compound, symmetry, case, method, remark, result
TaLaBa2O6, "C2/m, No. 12", tungsten substituting for tantalum (W_Ta), hybrid DFT (HSE06), -, donor level (1+/0) above Ev 3.77 eV; donor level (1+/0) below Ec 1.33 eV; acceptor level (0/1−) above Ev 4.29 eV; acceptor level (0/1−) below Ec 0.81 eV; double acceptor level (1−/2−) above Ev 4.68 eV; double acceptor level (1−/2−) below Ec 0.42 eV
magnesium selenate, "Pnma, No. 62", magnesium self-interstitial (Mg_i), hybrid DFT (HSE06), further charges may be stable, double donor level (2+/1+) above Ev 3.34 eV; double donor level (2+/1+) below Ec 2.29 eV; donor level (1+/0) above Ev 3.64 eV; donor level (1+/0) below Ec 1.99 eV
magnesium orthotellurate, "R3, No. 146", tellurium self-interstitial (Te_i), r2SCAN with HSE06 band edges, further charges may be stable, transition level (4+/3+) above Ev 2.41 eV; transition level (4+/3+) below Ec 2.63 eV; triple donor level (3+/2+) above Ev 3.48 eV; triple donor level (3+/2+) below Ec 1.56 eV
bixbyite In2O3, Ia-3, C on O's site next to Hf on In's site, hybrid DFT (HSE06), C_O–Hf_In(+2) has rearranged away from the named sites, transition level (2+/0) above Ev 2.50 eV; transition level (2+/0) below Ec 0.11 eV
hexagonal yttrium oxide sulfide, -, nitrogen substituting for sulfur (N_S), hybrid DFT (HSE06), -, donor level (1+/0) above Ev 0.94 eV; donor level (1+/0) below Ec 3.20 eV; acceptor level (0/1−) above Ev 1.52 eV; acceptor level (0/1−) below Ec 2.62 eV
alpha-quartz SiO2, P3221, Hf on Si's site next to S on O's site, hybrid DFT (HSE06), -, donor level (1+/0) above Ev 2.13 eV; donor level (1+/0) below Ec 5.66 eV
collinsite (Ca2Mg(PO4)2·2H2O), -, "missing hydrogen atom (v_H), site 2i at 0.08 0.17 0.68", DD-RSH-CAM, -, donor level (1+/0) above Ev 2.58 eV; donor level (1+/0) below Ec 7.33 eV; acceptor level (0/1−) above Ev 3.49 eV; acceptor level (0/1−) below Ec 6.42 eV
Nb2ZrZnO8, "P2, No. 3", "missing oxygen atom (v_O), site 2e at 0.28 0.8 0.81", DD-RSH-CAM, further charges may be stable, double donor level (2+/1+) above Ev 4.18 eV; double donor level (2+/1+) below Ec 1.63 eV; donor level (1+/0) above Ev 4.52 eV; donor level (1+/0) below Ec 1.29 eV